[r2SCAN+rVV10] initially bare rutile SnO2(110), after replacing 7.0 O per nm² by S, lateral cell area of 1.29 nm² (remark: sensitive to the slab's thickness): mean Bader charge before the modification (surface Sn bonded to 2 S of the added atoms) = 2.55 e, mean Bader charge after the modification (surface Sn bonded to 2 S of the added atoms) = 2.28 e, mean length of the intact back bonds to O before the modification (surface Sn bonded to 2 S of the added atoms) = 2.084 Å, mean length of the intact back bonds to O after the modification (surface Sn bonded to 2 S of the added atoms) = 2.088 Å
[hybrid DFT (HSE06)] Ga_Hf defect near the interface between amorphous HfO₂ and the amorphous InGaZnO₄ beneath it, a-HfO₂ side, 5.9 Å from interface 2, site with 7 O nearest neighbors (remark: one site in one model; shallow levels aren't counted): stable charge with the Fermi level at the VBM of amorphous InGaZnO4 = 1 e, stable charge with the Fermi level at the CBM of amorphous InGaZnO4 = -1 e
[r2SCAN+rVV10] bare α-quartz SiO₂(0001), closed by siloxane bridges, band of the antisymmetric deformation of CH3 bonded to Si (6 modes per cell) at the reacting site after the step SiMe3(NMe2) → SiMe3* + NMe2*, lateral cell size 1.4 nm² (remark: such values missed their lab check in r2SCAN+rVV10; the product may have lower forms): harmonic wavenumber (intensity-weighted mean) = 1449 cm-1, harmonic wavenumber with D in place of H = 1044 cm-1
[hybrid DFT (HSE06)] beta-Si₃N₄, C–Ge defect pair (C_Si–Ge_Si), total magnetization (μB): 1 for q = -1, 0 for q = -2 (remark: such values missed their lab check): relaxation energy (charge -1, from the geometry of charge -2) = 1.84 eV, Huang Rhys factor (charge -1, from the geometry of charge -2) = 34, effective phonon energy (charge -1, along the -1/-2 configuration coordinate) = 51 meV, relaxation energy (charge -2, from the geometry of charge -1) = 1.39 eV, Huang Rhys factor (charge -2, from the geometry of charge -1) = 18, effective phonon energy (charge -2, along the -1/-2 configuration coordinate) = 73 meV
[RPBE on rescaled rev-vdW-DF2 geometries] Ag on one Si site 0.3 Å below the Si-terminated C49-TiSi₂(021) surface, a shortest, c intermediate, b longest axis (remark: the same calculation in rev-vdW-DF2 missed its lab check on pure metals; the real surface would probably be partly covered by its own adatoms): substitution energy (Ag taken from solid Ag, Si returned to solid Si) = 0.29 eV, segregation energy (from the like site 5.1 Å deep, negative if this site is favored) = -1.07 eV
[PBEsol ΔSCF on HSE06 geometries] Si(001) with an overlayer of Si₃N₄, N atom (bonded to 2 Si at 1.63 to 1.65 Å with an angle of 133°; 2.9 Å from the defect's centre; 0.3 Å into the amorphous Si3N4 from the interface) at interstitial H (charge +1; 2.2 Å into the Si from the interface) in a stack (remark: atoms' shifts narrowly missed their lab check; one small model of the interface): core-level N 1s binding-energy shift (relative to the mean line inside the amorphous Si3N4 without the defect) = -1.40 eV, initial-state part of the N 1s shift (relative to the mean line inside the amorphous Si3N4 without the defect) = -0.64 eV, final-state (screening) part of the N 1s shift (relative to the mean line inside the amorphous Si3N4 without the defect) = -0.76 eV
[DFT (r2SCAN)] amorphous oxide of In and Ga in the atomic ratio 1:5, O atom (bonded to 1 In and 2 Ga; 3.31 Å from the defect) at interstitial H (charge -1; as a hydroxyl; nearest metals Ga at 2.5 Å, Ga at 2.5 Å, Ga at 2.6 Å, Ga at 2.6 Å and Ga at 2.9 Å) (remark: not checked against measurements; a learned potential made the glass; metals trap two of the electrons, and in HSE06 such forms are almost never as stable as charge +1; includes a lasting rearrangement of the glass; without the cell's charged background, about 0.2 eV higher per unit of positive charge; with the core hole its sign may differ): initial-state O 1s binding-energy shift (relative to its element's mean in the defect-free film) = -0.18 eV, initial-state O 1s binding-energy shift (relative to the same atom without the defect) = -0.50 eV
[hybrid DFT (HSE06)] bixbyite In2O3 [Ia-3], interstitial F next to interstitial H, charge +1, spin 1/2, about C1 symmetry, nucleus: H with 1 O at 0.98 Å, part of the defect, 7.64 Å from the atom with the most spin (remark: the defect's images may have set the spin's place): principal ¹H hyperfine value (smallest in size) = -0.35 MHz, principal ¹H hyperfine value (middle in size) = -0.51 MHz, principal ¹H hyperfine value (largest in size) = 0.75 MHz
[LC-ωPBE] SiO₂ on fully strained Si₀.₅Ge₀.₅(001) (a_∥ = a_Si), Si dangling bond (backed by two Si and one Ge, a model of the Pb1 centre) near the interface, 1.0 Å into the Si0.5Ge0.5 from interface 1, total charge 0, reaction: Si• + HF → Si-F + H (remark: one path at one site in one model; a route with other bond changes is lower; the released atom ends up bonded, not free; not checked against measurements): energy of the transition state relative to the neutral dangling bond alone and HF in the gas = 1.88 eV
[harmonic transition-state theory on rev-vdW-DF2] the reaction BH3* → BH2* + H* on Mo(321) precovered with 1.8 acac per nm², 1.67 nm² cell, acac: acetylacetonate (remark: this method missed its lab check on clean surfaces' barriers; the layer has a lower arrangement that the search missed; any barrier to entering the layer is left out): log10 of the reaction probability per collision from the gas (300 °C, if the layer doesn't block it) = 0.0
[PBEsol on HSE06 geometries] 4H-SiC, Ca-for-Si substitution (Ca_Si), 4H polytype, charge 0, spin 1, on the quasi-cubic site of Si, about Cs symmetry, nucleus: Si with 4 C at 1.85 to 1.88 Å, 1.85 Å from the atom with the most spin, mean of 2 alike: net spin on the atom (in its Voronoi cell) = 0.005 electrons
[DFT (r2SCAN)] amorphous mixed oxide of indium, gallium and zinc in the atomic proportions 10:1:1, O atom (bonded to 3 In at 2.03 to 2.10 Å), melt-quench model no. 7, without defects (remark: such values missed their lab check; a learned potential made the glass; the sign means little, as η is near 1): quadrupole coupling C_Q of ¹⁷O = 4.06 MHz, field-gradient asymmetry η = 0.91
[DFT (r2SCAN)] amorphous Ga2O3, Ga atom (with a share of the trapped electrons; neighbours O at 1.90, 1.92 and 1.93 Å; nearest metal Ga at 2.42 Å; 1.56 Å from the defect) at an O vacancy with one H 2.1 Å away (charge -1; as H on metal; the missing O was bonded to 3 Ga; the metals nearest to the vacant site are Ga at 1.4 Å, Ga at 1.6 Å, Ga at 2.2 Å, Ga at 3.2 Å and Ga at 3.6 Å) (remark: a learned potential made the glass; metals trap two of the electrons): gain of s electrons in the atom's sphere (relative to the same atom without the defect) = 0.11
[hybrid DFT (HSE06)] cubic diamond (C), substitutional Au dopant (Au_C), total magnetization (μB): 2 for q = -1, 1 for q = -2: transition level above valence band (-1/-2) = 4.60 eV, transition level below conduction band (-1/-2) = 0.70 eV
[DFT (PBEsol)] F at the Σ17 (410)[001] symmetric tilt grain boundary in fcc Cu, one solute atom per 0.79 nm² (remark: only its sign in r2SCAN was checked against measurements): Rice-Wang change in the work of separation per solute atom (negative if embrittling) (solute left where the cleavage finds it) = -1.42 eV
[PBEsol on rescaled r2SCAN geometries] Al [Fm3̄m], pair of substitutional molybdenum (replacing aluminum) and interstitial hydrogen atoms, separated by 4.35 Å, 1 host atom adjacent to both, 4 Al around H, 108-site supercell (remark: not checked against measurements; may not be converged with the k-mesh): binding energy (positive if they attract) = -0.016 eV
[harmonic transition-state theory on r2SCAN+rVV10//rev-vdW-DF2] dissociation of adsorbed CH₃CH₂OH into adsorbed CH₃CHOH and H on O-precovered Ru(0001) (9.8 O atoms per nm²), simulation cell of 1.02 nm² in the surface plane (remark: the same calculation in rev-vdW-DF2 missed its lab check on clean surfaces' barriers; the barrier may be too high, as the path starts above the reactants' lowest state; any barrier to entering the layer is left out): log10 of the reaction probability per collision from the gas (300 °C, if the layer doesn't block it) = -1.8
[ωB97X-D3(BJ)] gas-phase oxidative addition of HF to RhCl₃ to form RhHCl₃F (remark: a ground state's spin is unsure): activation entropy at 298 K and 1 bar (from separated reactants, triplet path) = -123.4 J/(mol K), zero-point contribution to the activation enthalpy (from separated reactants, triplet path) = -4.2 kJ/mol
[PBE0-D3(BJ)/SMD//B3LYP-D4] rupture of the Si–N linkage of SiF₃–NHSi(NH₂)₃ (a molecular model of silicon nitride) on reaction with the F⁻ ion in water, associative pathway, 3 additional explicit waters, etchant concentration 1 mol/L (remark: this method missed its lab check): Gibbs energy of the reactant complex relative to the separated reactants (25 °C) = 18.8 kJ/mol, Gibbs energy of the first transition state relative to the separated reactants (Si-F forms, 25 °C) = 40.6 kJ/mol, Gibbs energy of the first intermediate relative to the separated reactants (adduct, 25 °C) = -20.7 kJ/mol, Gibbs energy of the second transition state relative to the separated reactants (Si-O forms, 25 °C) = 20.3 kJ/mol, Gibbs energy of the second intermediate relative to the separated reactants (adduct, 25 °C) = 14.3 kJ/mol, Gibbs energy of the third transition state relative to the separated reactants (H transfer, 25 °C) = 14.5 kJ/mol
[harmonic transition-state theory on r2SCAN+rVV10//rev-vdW-DF2] elementary step cyclo[C(CH₂CH₃)(SiCl)CHCHCHCH]* → cyclo[C(CH₂CH₃)(Si)CHCHCHCH]* + Cl* on the Co/Si-terminated CoSi₂(110) surface (remark: the same calculation in rev-vdW-DF2 missed its lab check on barriers): log10 of the forward rate constant in s⁻¹ (200 °C) = 7.4, log10 of the forward rate constant in s⁻¹ (300 °C) = 8.5, log10 of the forward rate constant in s⁻¹ (400 °C) = 9.3, log10 of the backward rate constant in s⁻¹ (300 °C, per site at unit coverages) = 7.1
[ωB97M-V//ωB97X-D3(BJ)] the gas-phase protolysis Ir(acac)(CO)2 + (CH3)3CNH2 → Ir((CH3)3CNH)(CO)2 + Hacac, Hacac: acetylacetone (enol), acac: acetylacetonate (remark: this method missed its lab check on transition metals' reaction enthalpies): reaction enthalpy at 298 K = 128.9 kJ/mol, Gibbs energy of reaction at 100 °C and 1 bar = 120.9 kJ/mol, Gibbs energy of reaction at 200 °C and 1 bar = 119.2 kJ/mol, Gibbs energy of reaction at 300 °C and 1 bar = 117.6 kJ/mol, Gibbs energy of reaction at 400 °C and 1 bar = 116.0 kJ/mol
[TASK] near-interfacial V_O defect with one S atom added, a-HfO₂ on a-In₂O₃, depth in a-HfO₂ = 0.0 Å, relative to interface 1 (remark: one site in one model; one charge is only metastable; the glass itself may hold the carrier; the defect moves or rebonds away from this site; includes a wider rearrangement of the stack; an unsure charge correction; its depth differs with its charge; the same calculation in HSE06 missed its lab check): transition level above valence band of amorphous In2O3 (+5/+4) = -0.28 eV, transition level above valence band of amorphous In2O3 (+4/+3) = 2.23 eV
[optB88-vdW//rev-vdW-DF2] Ni(cyclo[CCHCHCHCH])(NO)* → Ni(NO)* + cyclo[CCHCHCHCH]* on Al-terminated Ni₂Al₃(101̄1) (remark: this method puts whole depositions too far uphill; a ligand is bound by another atom than usual): reaction energy (each species adsorbed separately) = -0.55 eV
[RPBE on r2SCAN geometries] RuTi [Pm-3m], dissolved Mn, rich limits set by the pure elements or spontaneous vacancies, ignoring other compounds (remark: the same calculation in r2SCAN missed its lab check; this route is in doubt): equilibrium activation energy of diffusion by Ru vacancies, from its most stable site (Ru-rich) = 7.28 eV, equilibrium activation energy of diffusion by Ru vacancies, from its most stable site (Ti-rich) = 4.95 eV